DFT results

Crystal, System, Method, Remark, Result
"a-InGaZnO4 (low density, 5.53 g/cc)", "O atom (neighbours Ga at 1.77 Å (which has 3 O), In at 2.18 Å (5 O), In at 2.21 Å (5 O); 2.66 Å from the defect) at an O vacancy (charge +2; the missing O was bonded to 1 In, 1 Ga and 2 Zn; nearest metals Ga at 2.4 Å, In at 2.5 Å, Zn at 2.5 Å, Zn at 2.8 Å and Ga at 3.2 Å), smeared by 1 eV, energy axis anchored to the peak position measured for ZnO", LAK with a full core hole on r2SCAN geometries, such values missed their lab check; a learned potential made the glass, O K-edge onset energy (σ = 0.25 Mb) 530.83 eV; centroid energy of the O K-edge absorption spectrum between 528 and 548 eV 538.21 eV; O K-edge XAS peak position (1st of 4 peaks) 532.2 eV; O K-edge absorption peak energy (2nd of 4 peaks) 538.1 eV; position of the 3rd of 4 oxygen K-edge X-ray absorption peaks 540.7 eV; 4th peak energy in O K-XANES (of 4 peaks) 545.5 eV
non-crystalline In–Ga–Zn oxide with [In]:[Ga]:[Zn] = 2:3:1, "O atom (neighbours Ga at 1.83 Å (which has 4 O), Ga at 1.92 Å (4 O), In at 2.36 Å (6 O), Zn at 2.42 Å (5 O)), pristine structure from quench run 7, 1 eV line broadening, absolute energy scale set by the measured peak of ZnO", LAK with a full core hole on r2SCAN geometries, such values missed their lab check; a learned potential made the glass, O K-edge onset energy (σ = 0.25 Mb) 532.44 eV; centroid energy of the O K-edge absorption spectrum between 528 and 548 eV 538.10 eV; O K-edge XAS peak position (1st of 3 peaks) 534.3 eV; O K-edge absorption peak energy (2nd of 3 peaks) 536.6 eV; position of the 3rd of 3 oxygen K-edge X-ray absorption peaks 540.9 eV